First-principles data

According to r2SCAN on HSE06 geometries, Pt_{Si} in diamond cubic Si (space group Fd-3m, no. 227) (charge -1, spin 1/2, about C1 symmetry, nucleus: Si with 4 Si at 2.35 to 2.38 Å, 3.76 Å from the atom with the most spin) (remark: not the lowest state that a search found; the ground state is unsure) has a net spin within the atom's Voronoi cell of 0.027 electrons.